Computed values

Formula; Symmetry; Case; Theory; Remark; Result
zirconium-alloyed rutile TiO₂ containing 1 Zr in place of Ti per 8 formula units; -; (101) film clamped to the lattice of IrO2, space group P-1, the ideal rutile cell's axes; PBEsol; "the same calculation in r2SCAN+rVV10 missed its lab check; for one orientation of the dopants; r2SCAN+rVV10 missed a lab check of how strain shifts anatase's soft mode; undoped rutile TiO2 comes out much too soft"; "soft-mode frequency (E ∥ a) 48 cm⁻¹; soft phonon frequency for polarization along b 48 cm⁻¹; soft-mode wavenumber along c 48 cm⁻¹; relative weight of the soft mode in the phonon part of the permittivity (E ∥ a) 0.42; b-axis soft-mode contribution normalized to the b-axis ionic dielectric constant 0.29; fraction of the c-axis ionic permittivity due to the soft mode 0.39"
wurtzite gallium mononitride; P6₃mc; gallium-phosphorus pair (Gaᵢ–P_{N}), charge +3, atom: N with 5 Ga at 1.98 to 2.11 Å, 2.0 Å from the defect; r²SCAN ΔSCF; such values missed their lab check; "N 1s core-electron binding energy shift (ΔCEBE) relative to the pristine lattice 1.74 eV; initial-state contribution to the N 1s core-level shift relative to the perfect crystal 1.98 eV; final-state relaxation contribution to the N 1s BE shift from the perfect-lattice value -0.24 eV"